Computed values

According to GGA-PBEsol, sodium tantalum oxide (NaTaO<sub>2</sub>) [R3m, No. 160] has a formation energy of -2.3 eV per atom.

According to mBEEF, Nb<sub>3</sub>Co<sub>3</sub>Ge<sub>2</sub>Si [P-62m, No. 189] (remark: doubtful: it includes the strain energy of another functional's geometry) has a formation energy of -0.5 eV per atom.

According to SevenNet-0 (machine-learned potential), Ni2Al [I4/mcm] has a formation energy of -0.3 eV per atom.

According to GGA-PBEsol, Sn<sub>2</sub>Hg<sub>2</sub>SeTe<sub>3</sub> [R-3m, No. 166] has a formation energy of -0.2 eV per atom.

According to GGA-PBEsol, K2CdH4 [I4/mmm] has a formation energy of -0.1 eV per atom.

At the PET-MAD-S 1.6 (machine-learned potential) level, the Cu-In-Ga compound Cu<sub>2</sub>InGa<sub>4</sub> [C2/m, No. 12] shows a formation energy of 0.1 eV per atom.

At the DFT-LDA level, C<sub>26</sub>H<sub>8</sub>I<sub>2</sub>F<sub>14</sub>N<sub>2</sub>O<sub>4</sub> [P-1, No. 2] shows a formation energy of -0.7 eV per atom.

According to PET-OMat-S (machine-learned potential), the Hf-Zn compound Hf<sub>5</sub>Zn<sub>3</sub> [P4/mmm, No. 123] has a formation energy of -0.2 eV per atom.